DFT results

Q: What does HISS give for As incorporated on the P sublattice in LaFe₂PN (Cmcm) (substitution level 1/6) (remark: doubtful: the cell isn't fully relaxed)?
A: The near-Fermi-level density of states (DOS, window half-width ≈ 0.4 eV) is 0.149 states/eV per atom, the spin polarization near the Fermi level is -73.43 %, the total magnetic moment per cell is 41.68 μ_B and the largest on-site spin moment is 3.253 μ_B.

Q: What does r2SCAN+rVV10+SOC give for Hf₆MnSn₂ (P-62m)?
A: The near-Fermi-level density of states (DOS, window half-width ≈ 0.4 eV) is 0.793 states/eV per atom.

Task: estimate the HSE06 hybrid DFT result for SrMg₅ (P6/mmm).
Answer: near-Fermi-level density of states (DOS, window half-width ≈ 0.4 eV) 0.497 states/eV per atom

Q: What does r2SCAN meta-GGA give for BaAgAlGe₂ (I-4m2)?
A: The near-Fermi-level density of states (DOS, window half-width ≈ 0.4 eV) is 0.296 states/eV per atom.

Task: estimate the r2SCAN meta-GGA result for neutral interstitial Ga in Y₃TiGa₁₂ (P4/mmm) (32 atoms per supercell).
Answer: near-Fermi-level density of states (DOS, window half-width ≈ 0.4 eV) 0.378 states/eV per atom

Q: What does DFT-LDA give for P incorporated on the Te sublattice in LaYBiTe (R3m) (substitution level 1/7)?
A: The near-Fermi-level density of states (DOS, window half-width ≈ 0.4 eV) is 0.376 states/eV per atom.

Task: estimate the r2SCAN meta-GGA result for neutral antisite Au on the Cu sublattice in BaAuCu (P-6m2) (24 atoms per supercell) (remark: doubtful).
Answer: near-Fermi-level density of states (DOS, window half-width ≈ 0.4 eV) 0.391 states/eV per atom

Task: estimate the DFT (PBEsol) result for Cu incorporated on the Au sublattice (next to 11 Au, 1 Pt and 1 Sr) in SrPtAu₁₁ (P-1) (substitution level 1/22).
Answer: near-Fermi-level density of states (DOS, window half-width ≈ 0.4 eV) 0.292 states/eV per atom

Q: What does r2SCAN meta-GGA give for a neutral Co-on-Mn antisite (next to 8 Mn) in Mn4Co3 (R-3) (28-atom cell)?
A: The near-Fermi-level density of states (DOS, window half-width ≈ 0.4 eV) is 0.805 states/eV per atom, the spin polarization near the Fermi level is 59.69 %, the total magnetic moment per cell is 60.87 μ_B and the largest on-site spin moment is 3.641 μ_B.

Task: estimate the optB88-vdW result for Sr incorporated on the Nb sublattice in D022 NbPd₃ (I4/mmm) (substitution level 1/9).
Answer: near-Fermi-level density of states (DOS, window half-width ≈ 0.4 eV) 0.507 states/eV per atom

Q: What does GFN1-xTB (tight binding) give for PbSi3C2Ge2 (Fmm2)?
A: The near-Fermi-level density of states (DOS, window half-width ≈ 0.4 eV) is 0.148 states/eV per atom.

Task: estimate the DFT (PBEsol) result for neutral interstitial Zr in Zr₂TaC₂ (C2/c) (30 atoms per supercell).
Answer: near-Fermi-level density of states (DOS, window half-width ≈ 0.4 eV) 0.390 states/eV per atom

Q: What does DFT (PBEsol) give for Hf incorporated on the Ca sublattice in SrCaAg₃ (Cmcm) (substitution level 1/6)?
A: The near-Fermi-level density of states (DOS, window half-width ≈ 0.4 eV) is 0.498 states/eV per atom.

Q: What does r2SCAN+SOC give for the neutral Hf vacancy in HfRh₂Ga (I4/mmm) (32 atoms per supercell)?
A: The near-Fermi-level density of states (DOS, window half-width ≈ 0.4 eV) is 0.346 states/eV per atom.

Q: What does LDA (VWN) give for the neutral Pt vacancy (site 4 of 5) in WPt₁₄Pd (P4/mmm) (32 atoms per supercell)?
A: The near-Fermi-level density of states (DOS, window half-width ≈ 0.4 eV) is 1.177 states/eV per atom.

Q: What does rMS-RPBEl give for Cd substituting for In (12-fold site) in HfCoIn5 (P4/mmm) (1 in 20)?
A: The near-Fermi-level density of states (DOS, window half-width ≈ 0.4 eV) is 0.448 states/eV per atom.